First-principles data

At the DFT (PBEsol) level, YCrPd6 (space group P4/mmm) (remark: not the ground state) shows a volume of 15.4 Å³ per atom.